r²SCAN+rVV10 predicts that C8H10N2O7S [P-1] has a C 2p PDOS per atom integrated over occupied states of 2.5, a mean energy of the filled carbon 2p states measured from the valence band edge of -5.30 eV, a H 1s PDOS per atom integrated over occupied states of 0.5, a mean energy of the filled hydrogen 1s states measured from the valence band edge of -7.53 eV, an O 2p PDOS per atom integrated over occupied states of 4.8 and a mean energy of the filled oxygen 2p states measured from the valence band edge of -4.21 eV.
DFT (r2SCAN) predicts that SrMgIrO$_6$ [P312] has a magnetization M of 0.1 μB/atom.
DFT (r2SCAN) predicts that Zr$_2$FeAs [P2$_1$/m] has a Zr-4d N(E$_F$) per eV per Zr atom of 0.60, a Fe-3d N(E$_F$) per eV per Fe atom of 0.56, an As-4s N(E$_F$) per eV per As atom of 0.013 and an As-4p N(E$_F$) per eV per As atom of 0.10.
DFT (r2SCAN) gives Ba3In2Sn4 [C2/m] a V$_{zz}$ at the In nucleus of 7.24 ×10²¹ V/m², an EFG asymmetry parameter η at the In site of 0.72, an In NQCC (absolute value) of 135 MHz and a highest In NQR frequency of 21.5 MHz.
DFT (r2SCAN) predicts that barium metatitanate [P-3m1] has a calculated smallest direct gap of 2.15 eV. In experiments on BaTiO3 (tetragonal, P4mm), the smallest direct gap is 3.05 eV (single crystal, 298 K, from k^2 extrapolation, optical absorption edge).
r²SCAN+rVV10 gives C$_3$H$_4$KN$_9$O$_3$ [P-1] an energy separation between the two highest valence bands of 0.00 eV.
r²SCAN + SOC predicts that ZnSn$_2$Se$_4$ [C2] has a hole-band spin splitting of 37 meV, a conduction-band spin splitting of 6 meV and a spin-splitting strength α in the conduction band of 0.25 eV Å.
DFT (r2SCAN) predicts that Sc$_2$MgZr$_4$ [Cmmm] has a density of 4.76 g/cm3.